First-principles data

| formula | symmetry | theory | result |
|---|---|---|---|
| Cu2GaBTeSe3 | P1 | DFT-HSE06 | mean nearest-neighbour distance of Te 2.274 Å |
| GeBiTe₂Se | C2, monoclinic | r2SCAN+D3(BJ) | mean nearest-neighbour distance of Te 2.585 Å; mean nearest-neighbour distance of Se 2.379 Å |
| ordered BaSrTiTe₃.₅Se₀.₅ | P1, triclinic | DFT-HSE06 | mean nearest-neighbour distance of Te 2.583 Å |